Computed values

1. 2D heterostructure HfS3/MoO3: r²SCAN+rVV10 with HSE06 band edges (remark: unreliable, as it has next to no gap; this method failed a lab check: barrier for holes) ΔEv (MoO3 relative to HfS3) -2.44 eV